DFT results

r2SCAN run on InTl2La in P4/mmm, tetragonal finished: ρ = 9.71 g/cc, signed distance to the hull of all other phases (positive above) = 9 meV per atom, N(E_F) = 0.52 per eV per atom
r2SCAN run on Sc3PbS in Cmcm finished: ρ = 5.72 g/cc, signed distance to the hull of all other phases (positive above) = 17 meV per atom, cohesive energy = 4.72 eV per atom, N(E_F) = 0.76 per eV per atom